DFT results

PET-OMAD-S (machine-learned potential) run on HfTiGe2Si2 [F222], -1.2% biaxial strain in the (001) plane finished: V/N = 15.4 Å³/atom
EAM (force field) run on monoclinic Pt2Ni3Cu5 [C2/m], +1.5% uniaxial strain along [100] finished: energy relative to the unstrained structure = 1.454 meV per atom, uniaxial stress (+ tensile, − compressive) = 2.673 GPa